First-principles data

## amorphous InGaZnO₄, O atom (of a hydroxyl; neighbours Zn at 1.96 Å (which has 4 O), Zn at 2.14 Å (5 O), Ga at 2.30 Å (6 O); H at 0.983 Å; 0.98 Å from the defect) at interstitial H (charge +1; as a hydroxyl; nearest metals Ga at 2.5 Å, Zn at 2.5 Å, Zn at 2.7 Å, Ga at 2.8 Å and Ga at 3.0 Å)
r2SCAN meta-GGA results
remark: such values missed their lab check; a learned potential made the glass; includes a lasting rearrangement of the glass
¹⁷O quadrupolar coupling constant C_Q: -4.57 MHz
electric-field-gradient (EFG) asymmetry η: 0.71

## amorphous In-Ga oxide (In:Ga = 1:1), O atom (bonded to 2 Ga; 2.83 Å from the defect) at interstitial H (charge -1; as a hydroxyl; nearest metals Ga at 2.3 Å, In at 2.5 Å, In at 2.8 Å, In at 3.1 Å and In at 3.4 Å)
r2SCAN meta-GGA results
remark: such values missed their lab check; a learned potential made the glass; metals trap two of the electrons, and in HSE06 such forms are almost never as stable as charge +1; includes a lasting rearrangement of the glass; the sign means little, as η is near 1
¹⁷O quadrupolar coupling constant C_Q: 5.23 MHz
electric-field-gradient (EFG) asymmetry η: 0.97

## amorphous In-Ga-Zn oxide (In:Ga:Zn = 10:1:1), O atom (bonded to 4 In at 2.11 to 2.23 Å), defect-free, quenched sample 3
HSE06 on r2SCAN geometries results
remark: such values missed their lab check; a learned potential made the glass
¹⁷O quadrupolar coupling constant C_Q: -1.90 MHz

## amorphous In-Ga-Zn-O (In:Ga:Zn = 5:1:6), O atom (bonded to 4 Zn at 1.98 to 2.12 Å), defect-free, quenched sample 3
HSE06 on r2SCAN geometries results
remark: such values missed their lab check; a learned potential made the glass
¹⁷O quadrupolar coupling constant C_Q: 3.78 MHz